compound & symmetry & case & experiment & theory & remark & result \\
\hline
Ag$_6$Al$_6$Ti & No. 71 & on the lattice of TiCu6Al6 & - & PBEsol & - & density of states N(E) averaged over approximately E$_F$ ± 0.4 eV 0.349 states/eV per atom \\
CoTa$_{15}$ & No. 65 & - & - & HSEsol & - & density of states N(E) averaged over approximately E$_F$ ± 0.4 eV 0.888 states/eV per atom \\
Fe$_3$SnU$_2$ & No. 194 & - & - & PBEsol & doubtful & density of states N(E) averaged over approximately E$_F$ ± 0.4 eV 1.756 states/eV per atom; spin polarisation near the Fermi level -23.14 %; maximum atom-resolved spin moment 1.300 μ_B \\
CaCu$_6$GdLa & No. 191 & - & - & PBEsol & - & density of states N(E) averaged over approximately E$_F$ ± 0.4 eV 0.730 states/eV per atom; spin polarisation near the Fermi level -16.68 %; maximum atom-resolved spin moment 6.843 μ_B \\
HfMoN$_7$Nb$_5$ & No. 107 & - & - & PBEsol & - & density of states N(E) averaged over approximately E$_F$ ± 0.4 eV 0.397 states/eV per atom \\
O$_8$V$_3$W & No. 65 & +2% biaxial strain in the (001) plane & - & PBEsol & - & density of states N(E) averaged over approximately E$_F$ ± 0.4 eV 0.510 states/eV per atom; spin polarisation near the Fermi level 45.94 %; maximum atom-resolved spin moment 1.314 μ_B; strain-induced change in total energy 10.04 meV/atom; mean in-plane stress σ$_∥$ (positive = tensile) 8.028 GPa \\
Cd$_6$PbSe$_6$SnTe$_2$ & No. 6 & - & - & PBEsol & - & density of states N(E) averaged over approximately E$_F$ ± 0.4 eV 0.145 states/eV per atom \\
Pd$_5$Pt$_3$W$_4$ & No. 5 & - & - & PBEsol & - & density of states N(E) averaged over approximately E$_F$ ± 0.4 eV 0.533 states/eV per atom \\
C$_7$Ge$_2$Sn$_3$ & No. 156 & - & - & revTPSS & - & density of states N(E) averaged over approximately E$_F$ ± 0.4 eV 0.081 states/eV per atom \\
CoOsZr$_2$ & No. 166 & -3% biaxial strain in the (110) plane & - & PBEsol & not the ground state & density of states N(E) averaged over approximately E$_F$ ± 0.4 eV 0.682 states/eV per atom; maximum atom-resolved spin moment 0.720 μ_B; strain-induced change in total energy 27.50 meV/atom; mean in-plane stress σ$_∥$ (positive = tensile) -9.162 GPa \\
magnesium silicide (Mg$_2$Si) & No. 62 & -1.6% uniaxial strain along [001] & - & vdW-DF-C09 & - & density of states N(E) averaged over approximately E$_F$ ± 0.4 eV 0.205 states/eV per atom \\
In$_7$Zn$_5$ & No. 25 & on the lattice of In7Sn5 & - & r2SCAN & doubtful & density of states N(E) averaged over approximately E$_F$ ± 0.4 eV 0.429 states/eV per atom \\
Hf$_2$Sn$_3$Te$_{10}$ & No. 12 & - & - & MS-PBEl & - & density of states N(E) averaged over approximately E$_F$ ± 0.4 eV 0.442 states/eV per atom \\
Cr$_6$Ta$_7$ & No. 166 & - & - & vdW-DF2 & - & density of states N(E) averaged over approximately E$_F$ ± 0.4 eV 0.921 states/eV per atom \\
Fe5CoRh2 & P4/mmm & - & - & PBEsol & - & density of states N(E) averaged over approximately E$_F$ ± 0.4 eV 0.806 states/eV per atom; spin polarisation near the Fermi level -45.92 %; G$_H$ 97.46 GPa; polycrystalline Young's modulus (Hill) 254.3 GPa; highest Γ-point phonon frequency of the simulation cell 309.0 cm-1; maximum atom-resolved spin moment 2.942 μ_B \\
Co$_6$Ge$_4$Pt & No. 156 & -1.5% biaxial strain in the (0001) plane & - & LDA & - & density of states N(E) averaged over approximately E$_F$ ± 0.4 eV 1.142 states/eV per atom; spin polarisation near the Fermi level -24.26 %; maximum atom-resolved spin moment 0.939 μ_B \\
Au$_2$CaF$_8$Sr & No. 97 & - & - & r2SCAN & doubtful: a missing or small moment may come from starting with too little spin, or none & density of states N(E) averaged over approximately E$_F$ ± 0.4 eV 0.439 states/eV per atom \\
Nb3MoCu2Al6 & P3m1 & +3% shear strain between [11-20] and [0001] & - & r²SCAN-L & - & density of states N(E) averaged over approximately E$_F$ ± 0.4 eV 0.338 states/eV per atom \\
C$_4$Nb$_6$TaW & No. 156 & +1% biaxial strain in the (0001) plane, other dimensions held & - & PBEsol & - & density of states N(E) averaged over approximately E$_F$ ± 0.4 eV 0.457 states/eV per atom; strain-induced change in total energy 5.118 meV/atom; mean in-plane stress σ$_∥$ (positive = tensile) 5.795 GPa \\
HfS$_2$SnTe$_2$ & No. 74 & - & - & SCAN & - & density of states N(E) averaged over approximately E$_F$ ± 0.4 eV 0.279 states/eV per atom \\
Fe$_5$GeMn$_6$ & No. 71 & - & - & PBEsol & doubtful & density of states N(E) averaged over approximately E$_F$ ± 0.4 eV 1.115 states/eV per atom; spin polarisation near the Fermi level -1.66 %; maximum atom-resolved spin moment 1.913 μ_B \\
PdPtSSe$_3$ & No. 1 & - & - & rev-vdW-DF2 & doubtful: it relaxed to a cell whose proportions differ from the given one's by over 8% & density of states N(E) averaged over approximately E$_F$ ± 0.4 eV 0.252 states/eV per atom; energy difference ΔE with respect to the Cm ordered configuration 0.007 meV/atom \\
AgCu$_2$GaS$_4$ & No. 31 & -2% uniaxial strain along [001] & - & PBEsol & - & density of states N(E) averaged over approximately E$_F$ ± 0.4 eV 0.646 states/eV per atom; strain-induced change in total energy 2.295 meV/atom; uniaxial stress (tension positive) -1.977 GPa \\
C$_3$Ge$_4$Si$_5$ & No. 156 & +1.6% biaxial strain in the (0001) plane & - & LAK & - & density of states N(E) averaged over approximately E$_F$ ± 0.4 eV 0.064 states/eV per atom \\
CaGePd & No. 14 & on the lattice of CaPdSi & - & HSE12s & - & density of states N(E) averaged over approximately E$_F$ ± 0.4 eV 0.327 states/eV per atom \\
Co$_3$CuS$_4$Se$_4$ & No. 12 & +3% shear strain between [010] and [100] & - & LDA & - & density of states N(E) averaged over approximately E$_F$ ± 0.4 eV 0.650 states/eV per atom \\
Cl$_3$FeRb & No. 221 & -1.5% uniaxial strain along [001] & - & LDA+U & doubtful: the average over energy may be far from the value at the Fermi level itself, and can even change the other way & density of states N(E) averaged over approximately E$_F$ ± 0.4 eV 0.820 states/eV per atom \\
AlIr$_6$Zn$_5$ & No. 71 & +2% uniaxial strain along [100], other dimensions held & - & vdW-DF & - & density of states N(E) averaged over approximately E$_F$ ± 0.4 eV 0.707 states/eV per atom \\
Mn$_3$Pd$_5$ & No. 10 & - & Mn3Pd5 (orthorhombic, Cmmm): ordered moment 4.2 μB (powder, for Mn, one of two inequivalent Mn sites, neutron diffraction) & r2SCAN & - & density of states N(E) averaged over approximately E$_F$ ± 0.4 eV 0.371 states/eV per atom; maximum atom-resolved spin moment 4.275 μ_B \\
Ge7Si4C3 & R3m & +1.6% biaxial strain in the (0001) plane & - & vdW-DF-cx & - & density of states N(E) averaged over approximately E$_F$ ± 0.4 eV 0.079 states/eV per atom \\
Al$_8$Cu$_2$W & No. 12 & on the lattice of WMo2Al8 & - & PBEsol & - & density of states N(E) averaged over approximately E$_F$ ± 0.4 eV 0.417 states/eV per atom \\
Hg$_3$Se$_4$Sn$_3$Te$_2$ & No. 12 & - & - & PBEsol & - & density of states N(E) averaged over approximately E$_F$ ± 0.4 eV 0.305 states/eV per atom \\